{"formula": "Zr2Hf3B4N", "sg": "No. 160", "xc": "SevenNet-l3i5 (machine-learned potential)", "lowest optical phonon at the zone centre (negative if imaginary) [cm⁻¹]": 80.70}
{"formula": "Nb2CGe MAX phase", "sg": "P63/mmc", "xc": "SevenNet-0 (machine-learned potential)", "lowest optical phonon at the zone centre (negative if imaginary) [cm⁻¹]": 64.27}
{"formula": "Sc2H3P3O9", "sg": "P63/m", "xc": "PBE", "lowest optical phonon at the zone centre (negative if imaginary) [cm⁻¹]": 79.09}
{"formula": "InScO3", "sg": "No. 161", "xc": "PBEsol", "lowest optical phonon at the zone centre (negative if imaginary) [cm⁻¹]": 140.1, "mean electronic relative permittivity": 4.800, "long-wavelength refractive index (mean over directions)": 2.191, "birefringence (extraordinary less ordinary index)": -0.069}